Computed values

Q: What does DFT (PBE) give for Sc3AlO6 (space group Cm)?
A: The orientationally averaged effective hole mass (harmonic average) is 2.507 m₀.

Q: What does PBE+D3(BJ) give for Ga2AlAs3 (space group P-4m2) (+1.5% biaxial strain in the (110) plane)?
A: The orientationally averaged effective hole mass (harmonic average) is 0.104 m₀.

Q: What does r2SCAN+D3(BJ)-ATM give for ZrSiC2 (space group P3m1) (biaxially strained by +1.6% in the (0001) plane)?
A: The orientationally averaged effective hole mass (harmonic average) is 1.458 m₀.

Q: What does DFT (PBEsol) give for RbBSe3 (space group P21/c)?
A: The orientationally averaged effective hole mass (harmonic average) is 1.027 m₀.

Q: What does vdW-DF-cx give for Cu4In3AlO8 (space group C2/m) (biaxially strained by -0.75% in the (001) plane) (remark: doubtful)?
A: The orientationally averaged effective hole mass (harmonic average) is 3.241 m₀.

Q: What does DFT (PBEsol) give for Pb3ZrTi2O9 (space group Cmmm) (P = 2 GPa)?
A: The orientationally averaged effective hole mass (harmonic average) is 0.450 m₀.

Q: What does DFT (PBEsol) give for GeSiO4 (space group I41md) (uniaxial strain ∥ [110]: +0.5%)?
A: The orientationally averaged effective hole mass (harmonic average) is 1.249 m₀, the ΔE vs. the undeformed cell is 0.105 meV atom⁻¹ and the uniaxial stress (+ tensile, − compressive) is 1.129 GPa.

Q: What does DFT-LDA give for GaAlO3 (space group R3c)?
A: The orientationally averaged effective hole mass (harmonic average) is 1.509 m₀.

Q: What does DFT (PBE) give for rock-salt BaS (space group Fm-3m) (biaxially strained by +1.5% in the (001) plane)?
A: The orientationally averaged effective hole mass (harmonic average) is 0.602 m₀, the ΔE vs. the undeformed cell is 4.211 meV atom⁻¹ and the mean in-plane stress (negative in compression) is 1.369 GPa.

Q: What does DFT (PBE) give for SnSi3O8 (space group Immm) (biaxially strained by -2% in the (001) plane)?
A: The orientationally averaged effective hole mass (harmonic average) is 1.408 m₀, the ΔE vs. the undeformed cell is 18.07 meV atom⁻¹ and the mean in-plane stress (negative in compression) is -15.93 GPa.

Q: What does DFT (PBE) give for BaSrF2Cl2 (space group Imma) (uniaxial strain ∥ [010]: +1%)?
A: The orientationally averaged effective hole mass (harmonic average) is 1.555 m₀, the ΔE vs. the undeformed cell is 0.265 meV atom⁻¹ and the uniaxial stress (+ tensile, − compressive) is 0.476 GPa.

Task: estimate the DFT (PBEsol) result for In3AlN4 (space group Cm) (-0.75% biaxial strain in the (001) plane).
Answer: orientationally averaged effective hole mass (harmonic average) 0.186 m₀, ΔE vs. the undeformed cell 1.201 meV atom⁻¹ and mean in-plane stress (negative in compression) -1.779 GPa

Q: What does DFT (PBEsol) give for SrCaTiSnO6 (space group P4mm) (remark: doubtful)?
A: The orientationally averaged effective hole mass (harmonic average) is 1.226 m₀.

Task: estimate the DFT (PBE) result for Ga5AlN6 (space group Cm) (biaxially strained by +3% in the (001) plane).
Answer: orientationally averaged effective hole mass (harmonic average) 0.408 m₀, ΔE vs. the undeformed cell 20.63 meV atom⁻¹ and mean in-plane stress (negative in compression) 9.268 GPa

Task: estimate the DFT (PBE) result for NaInO2 (space group R-3m) (+2.4% biaxial strain in the (0001) plane) (remark: doubtful).
Answer: orientationally averaged effective hole mass (harmonic average) 3.304 m₀

Task: estimate the DFT (PBE) result for Ga3AlO6 (space group Cm) (uniaxial strain ∥ [001]: +0.75%).
Answer: orientationally averaged effective hole mass (harmonic average) 3.617 m₀, ΔE vs. the undeformed cell 0.382 meV atom⁻¹ and uniaxial stress (+ tensile, − compressive) 1.693 GPa

Task: estimate the r2SCAN meta-GGA result for NbVO5 (space group Cm) (+2.25% shear strain between [010] and [100]) (remark: doubtful).
Answer: orientationally averaged effective hole mass (harmonic average) 2.028 m₀

Q: What does DFT (PBEsol) give for InGaAl2O6 (space group Cm) (biaxially strained by +4.5% in the (100) plane) (remark: doubtful)?
A: The orientationally averaged effective hole mass (harmonic average) is 2.977 m₀.

Q: What does DFT (PBEsol) give for FeTaO4 (space group F222) (remark: doubtful)?
A: The orientationally averaged effective hole mass (harmonic average) is 1.279 m₀.

Q: What does DFT-LDA give for delta-MgB2H8 (biaxially strained by +1% in the (100) plane, cell otherwise fixed)?
A: The orientationally averaged effective hole mass (harmonic average) is 1.785 m₀.

Q: What does DFT-LDA give for MgZn2O3 (space group Cm) (biaxially strained by +1.2% in the (100) plane)?
A: The orientationally averaged effective hole mass (harmonic average) is 0.716 m₀.

Q: What does optB88-vdW give for Cs2Pb2Cl3Br3 (space group P-4m2) (biaxially strained by +2% in the (001) plane, cell otherwise fixed)?
A: The orientationally averaged effective hole mass (harmonic average) is 0.179 m₀.

Task: estimate the DFT (PBE) result for La3Ge2N3O4 (space group I-4m2).
Answer: orientationally averaged effective hole mass (harmonic average) 1.105 m₀

Q: What does PBE+D3(BJ) give for HfZrS4 (space group P-3m1)?
A: The orientationally averaged effective hole mass (harmonic average) is 0.636 m₀.